DFT results

compound  system  method  remark  orders of magnitude by which uptake on Mo(110) is faster than on Ta2O5 at 250 °C  orders of magnitude by which uptake on Mo(110) is faster than on Ta2O5 at 400 °C  orders of magnitude by which uptake on Mo(110) is faster than on Ta2O5 at 550 °C
bare Mo(110) versus amorphous Ta2O5 with 4.7 OH per nm²  initial uptake of MoOF4 with no inhibitor, precursor at 10 Pa  transition-state theory on rev-vdW-DF2//r²SCAN+rVV10 (no better than guessing on published processes)  this method missed its lab check on sticking probabilities; first steps on ideal surfaces, not a film's selectivity; one patch of a glass that a learned potential made; the slab has a lower form; this approach missed its lab check on selectivity; uptake on Mo(110) may be too high  0.0  0.0  0.2